First-principles data

Ag2P2O7 (C2/m) / N12 / volume: 12.8 Å3/atom